Ti-for-Si substitution at the (211) twin boundary in C11b WSi2, substituting for Si 2.5 Å from the boundary plane, one solute atom per 0.85 nm² by DFT (r2SCAN) (remark: not checked against measurements) → segregation energy from a substitutional site in bulk WSi2 (negative if bound) -0.68 eV